{"compound": "reaction HI* → H* + I* on Ir(111) precovered with 2.5 Me-amd per nm²", "system": "1.61 nm² cell, Me-amd: N,N'-dimethylacetamidinate", "method": "harmonic transition-state theory on optB88-vdW//rev-vdW-DF2", "remark": "the same calculation in rev-vdW-DF2 missed its lab check on clean surfaces' barriers; the saddle is mainly another motion than the bond's breaking", "log10(k1/s⁻¹), forward step, T = 200 °C": 10.4, "log10(k1/s⁻¹), forward step, T = 300 °C": 10.9, "log10(k1/s⁻¹), forward step, T = 400 °C": 11.2, "lg(k_rev/s⁻¹) at 300 °C, site-normalised, unit coverages": -1.8}
{"compound": "reaction Ru(dmbd)(CO)3* → Ru(CO)3* + dmbd* on Ru(10-15) precovered with 11.8 H per nm²", "system": "1.69 nm² cell, dmbd: 2,3-dimethylbutadiene", "method": "harmonic transition-state theory on r2SCAN+rVV10//rev-vdW-DF2", "remark": "the same calculation in rev-vdW-DF2 missed its lab check on clean surfaces' barriers; an adsorbed state may be short-lived; it may split as it lands; DFT didn't follow the whole path; may be too fast, as any rise to the separated fragments isn't counted", "log10(k1/s⁻¹), forward step, T = 200 °C": 4.2, "log10(k1/s⁻¹), forward step, T = 300 °C": 5.5, "log10(k1/s⁻¹), forward step, T = 400 °C": 6.4}
{"compound": "the reaction HCOOH* → CHOH* + O* on Rh(100)", "method": "harmonic transition-state theory on RPBE//rev-vdW-DF2", "log10(k1/s⁻¹), forward step, T = 200 °C": -0.1, "log10(k1/s⁻¹), forward step, T = 300 °C": 1.9, "log10(k1/s⁻¹), forward step, T = 400 °C": 3.4, "lg(k_rev/s⁻¹) at 300 °C, site-normalised, unit coverages": 5.1, "log10 of the reactive uptake coefficient per gas-surface collision at T = 300 °C": -13.0}
{"compound": "AlH3(N(CH3)3)* → AlH3* + N(CH3)3* on Mo(110) precovered with 8.0 Cl per nm²", "system": "1.12 nm² of surface per periodic cell", "method": "harmonic transition-state theory on rev-vdW-DF2", "remark": "this method missed its lab check on clean surfaces' barriers; the layer rearranges into a higher form than its reference, and a lower one may exist; it may split as it lands; the barrier may be too high, as the path starts above the reactants' lowest state; only an estimate, as no saddle converged; may be too fast, as any rise to the separated fragments isn't counted", "log10(k1/s⁻¹), forward step, T = 200 °C": -6.8, "log10(k1/s⁻¹), forward step, T = 300 °C": -3.1, "log10(k1/s⁻¹), forward step, T = 400 °C": -0.4}
{"compound": "*Al(CH3)3 → *Al(CH3)2 + *CH3 on the Al-terminated (100) facet of NiAl", "method": "harmonic transition-state theory on optB88-vdW//rev-vdW-DF2", "remark": "the same calculation in rev-vdW-DF2 missed its lab check on barriers; it probably has a faster way to split; an earlier saddle may be higher", "log10(k1/s⁻¹), forward step, T = 200 °C": 12.7, "log10(k1/s⁻¹), forward step, T = 300 °C": 12.6, "log10(k1/s⁻¹), forward step, T = 400 °C": 12.6, "lg(k_rev/s⁻¹) at 300 °C, site-normalised, unit coverages": 4.3, "log10 of the reactive uptake coefficient per gas-surface collision at T = 300 °C": 0.0}
{"compound": "Al(CH3CH(CH2)CH3)(acac)* decomposition to Al(CH3CH(CH2)CH3)* + acac* over RuAl(110) (Al/Ru-terminated)", "system": "acac: acetylacetonate", "method": "harmonic transition-state theory on optB88-vdW//rev-vdW-DF2", "remark": "the same calculation in rev-vdW-DF2 missed its lab check on barriers; DFT didn't follow the whole path", "log10(k1/s⁻¹), forward step, T = 200 °C": 5.0, "log10(k1/s⁻¹), forward step, T = 300 °C": 6.6, "log10(k1/s⁻¹), forward step, T = 400 °C": 7.8, "lg(k_rev/s⁻¹) at 300 °C, site-normalised, unit coverages": 11.3}